With r²SCAN, we obtain for Mg3Cu4Al2 in C2/m an average volume per atom of 16.1 Å^3/atom. Calculations on Hf2TiS4 in C2/m with r²SCAN yield an average volume per atom of 18.9 Å^3/atom. Calculations on RbHfSe3 in C2/m with r²SCAN+rVV10 yield an average volume per atom of 29.7 Å^3/atom. Calculations on TlAgBiBr5 in C2/c with r²SCAN+rVV10 yield an average volume per atom of 33.1 Å^3/atom.